Calculated properties

We ran DFT-PBEsol on LiAgSr2As2 (space group No. 115) and found that its LiSrAs–AgSrAs mixing energy (P4/nmm endmembers as reference) is -20.39 meV per atom.